monoclinic (P21/c) HfO2 with Al on 3.12% and Sc on 3.12% of cation sites and compensating vacancies on 1.56% of O sites (zero external stress, random alloy modelled by one Hf30AlScO63 SQS) was studied in r2SCAN+rVV10 (remark: not checked against measurements), where its mean optical permittivity equals 4.53.